K_i in amorphous MgAl2O4, EF at midgap by PBEsol on r²SCAN geometries (remark: not checked against measurements; a learned potential made the glass) -> most stable charge state 1 e
Rh_i in amorphous Si3N4, EF at midgap by r²SCAN+rVV10 on r²SCAN geometries (remark: not checked against measurements; a learned potential made the glass; no lower charge was tried; the guest binds to a flaw of the glass in some cells) -> most stable charge state -1 e
silicon (Fd-3m), Te substituting for Si at the Lomer dislocation, Burgers vector 1/2⟨110⟩, line along ⟨110⟩, glide plane (001), core structure: 5/7 ring, one defect per 15.4 Å of line by HSE06 on r²SCAN geometries (remark: not checked against measurements; the crystal between the cell's cores is strongly sheared) -> ground-state charge of the core-segregated defect with EF at the middle of the band gap 1 e, equilibrium charge state q in the bulk for EF = E_VBM + Eg/2 2 e, ε(+1/0) − E_VBM,bulk at the core 0.65 eV, Fermi level above the bulk VBM at which the defect in the bulk changes between charge states +2 and +1 0.76 eV, Fermi level above the bulk VBM at which the defect in the bulk changes between charge states +1 and 0 1.03 eV
Sn_i in amorphous Al2O3, EF at midgap by r2SCAN (remark: not checked against measurements; a learned potential made the glass) -> most stable charge state 2 e
Al_i in amorphous Nb2O5, EF at midgap by HSE06 on r²SCAN geometries (remark: not checked against measurements; a learned potential made the glass) -> most stable charge state 3 e
an extra Mg atom in hydrogenated amorphous silicon, with 10% H, Fermi level at mid-gap by r²SCAN+rVV10 on r²SCAN geometries (remark: not checked against measurements; a learned potential made the glass; no lower charge was tried) -> most stable charge state 0.00 e
an extra Li atom in amorphous Zr2Al2O7, Fermi level at mid-gap by DD-PBE0 on r²SCAN geometries (remark: not checked against measurements; a learned potential made the glass) -> most stable charge state 1 e
Al_i in amorphous Ta2O5, EF at midgap by DD-PBE0 on r²SCAN geometries (remark: not checked against measurements; a learned potential made the glass) -> most stable charge state 3 e
interstitial Mg in p-OSG (SiCOH), CH3/Si = 2/3, EF at midgap by DD-PBE0 on r²SCAN geometries (remark: not checked against measurements; the glass is a bond-switching model) -> most stable charge state 2 e
interstitial metal atom, Na, in a-SiN:H with hydrogen concentration of 20 at.%, EF at midgap by PBEsol on r²SCAN geometries (remark: not checked against measurements; the glass is a bond-switching model; the guest binds to a flaw of the glass in some cells) -> most stable charge state 1 e
extra Sb atom in fluorosilicate glass (SiOF) with 7% F, EF at midgap by HSE06 on r²SCAN geometries (remark: not checked against measurements; the glass is a bond-switching model) -> most stable charge state 0.00 e
extra Na atom in amorphous phosphosilicate with eight Si per P, EF at midgap by HSE06 on r²SCAN geometries (remark: not checked against measurements; the glass is a bond-switching model) -> most stable charge state 1 e
Al_i in amorphous La2Si2O7, EF at midgap by r2SCAN (remark: not checked against measurements; a learned potential made the glass) -> most stable charge state 3 e
single Mo impurity in organosilicate low-k glass (SiCOH) with one methyl group for each three Si, EF at midgap by PBEsol on r²SCAN geometries (remark: not checked against measurements; the glass is a bond-switching model; a higher charge may be more stable) -> most stable charge state 1 e
extra sodium atom in organosilicate glass (SiCOH) in which every Si bears one methyl group, EF at midgap by DD-PBE0 on r²SCAN geometries (remark: not checked against measurements; the glass is a bond-switching model) -> most stable charge state 1 e
Ge_i in amorphous Al2O3, EF at midgap by PBEsol on r²SCAN geometries (remark: not checked against measurements; a learned potential made the glass; this method may prefer other sites) -> most stable charge state 2 e
K_i in amorphous Al2O3, EF at midgap by r2SCAN (remark: not checked against measurements; a learned potential made the glass) -> most stable charge state 1 e
germanium (Fd-3m), H_i at the Lomer dislocation, Burgers vector 1/2⟨110⟩, line along ⟨110⟩, glide plane (001), core structure: 5/7 ring, one defect per 16.1 Å of line by HSE06 on r²SCAN geometries (remark: not checked against measurements; an electronic state is unsure; the crystal between the cell's cores is strongly sheared) -> most stable charge state at the dislocation core with the Fermi level 12% of the way up the gap 0.00 e, most stable charge state in the bulk with the Fermi level 12% of the way up the gap 1 e, Fermi level above the bulk VBM at which the defect in the bulk changes between charge states +1 and -1 0.47 eV
Ru_i in amorphous GeSe2, EF at midgap by DD-PBE0 on r²SCAN geometries (remark: not checked against measurements; a learned potential made the glass; the guest binds to a flaw of the glass in some cells) -> most stable charge state 0.00 e
interstitial Cu in amorphous BN with sp²-hybridized bonding, EF at midgap by r2SCAN (remark: not checked against measurements; the glass is a bond-switching model; the guest binds to a flaw of the glass in some cells) -> most stable charge state 1 e
Cu_i in amorphous InGaZnO4, EF at midgap by HSE06 on r²SCAN geometries (remark: not checked against measurements; a learned potential made the glass) -> most stable charge state 2 e
Cu_i in amorphous Si3N4, EF at midgap by PBEsol on r²SCAN geometries (remark: not checked against measurements; a learned potential made the glass; the guest binds to a flaw of the glass in some cells) -> most stable charge state 1 e
extra Cd atom in fluorosilicate glass (SiOF) with 7% F, EF at midgap by PBEsol on r²SCAN geometries (remark: not checked against measurements; the glass is a bond-switching model; no lower charge was tried) -> most stable charge state 0.00 e
interstitial Pb in p-OSG (SiCOH), CH3/Si = 2/3, EF at midgap by r²SCAN+rVV10 on r²SCAN geometries (remark: not checked against measurements; the glass is a bond-switching model; a higher charge may be more stable) -> most stable charge state 1 e
interstitial Co in organosilicate glass (SiCOH) with a CH3/Si ratio of 2/3, EF at midgap by PBEsol on r²SCAN geometries (remark: not checked against measurements; the glass is a bond-switching model; a higher charge may be more stable) -> most stable charge state 1 e
an extra Al atom in amorphous TiSi2O6, Fermi level at mid-gap by DD-PBE0 on r²SCAN geometries (remark: not checked against measurements; a learned potential made the glass; the cell was lower at charge +2, which isn't counted) -> most stable charge state 3 e
an extra Na atom in amorphous CaMgSi2O6, Fermi level at mid-gap by r2SCAN (remark: not checked against measurements; a learned potential made the glass) -> most stable charge state 1 e
extra Cu atom in OSG (SiCOH) in which one quarter of the bridges are CH2, EF at midgap by r²SCAN+rVV10 on r²SCAN geometries (remark: not checked against measurements; the glass is a bond-switching model) -> most stable charge state 1 e
Cu_i in amorphous Al2SiO5, EF at midgap by HSE06 on r²SCAN geometries (remark: not checked against measurements; a learned potential made the glass) -> most stable charge state 1 e
an extra Ga atom in phosphosilicate glass with one P to eight Si, Fermi level at mid-gap by HSE06 on r²SCAN geometries (remark: not checked against measurements; the glass is a bond-switching model) -> most stable charge state 1 e
Zn_i in amorphous CaMgSi2O6, EF at midgap by HSE06 on r²SCAN geometries (remark: not checked against measurements; a learned potential made the glass) -> most stable charge state 2 e
silicon carbide (P6_3mc), Na_i at the 30° Si-core Shockley partial in the basal plane, 4H polytype, Burgers vector 1/3⟨1-100⟩, line along ⟨11-20⟩, glide plane (0001), core structure: glide set, with its core atoms paired along the line, one defect per 12.3 Å of line by HSE06 on r²SCAN geometries (remark: not checked against measurements) -> ground-state charge of the core-segregated defect with EF at the middle of the band gap 1 e, equilibrium charge state q in the bulk for EF = E_VBM + Eg/2 1 e